DFT results

HSE06 predicts that C_O with added H near the a-Al2O3/a-InGaZn4O7 interface (a-InGaZn4O7 side of interface 1, d = 6.6 Å) (remark: one site in one model; the passivant doesn't stay bonded at the defect) has a M_tot (spin) for charge state 0 of 1 μ_B and a largest Hirshfeld atomic magnetic moment, on C, in charge state 0 of 0.53 μ_B.
HSE06 gives interstitial H near the interface of amorphous Al2O3 on ZnO(11-20) (1.8 Å from interface 1 in a-Al2O3, bonded to 1 O for q = +1 and to 1 Al for q = -1) (remark: one site in one model) a M_tot (spin) for charge state 0 of 1 μ_B, an intrinsic atomic orbital charge, H atom, q = 0 of 0.01 e and a largest Hirshfeld atomic magnetic moment, on H, in charge state 0 of 0.41 μ_B.